First-principles data

crystal  symmetry  theory  V/N [A^3/atom]
Ge3SiO8  #3  DFT (r2SCAN)  8.8